DFT results

r2SCAN gives YNpO4 [R-3m] a theoretical density of 8.49 g cm⁻³, an E_compound − E_competing phases of -34 meV per atom and a crystal binding energy relative to isolated atoms of 6.95 eV per atom.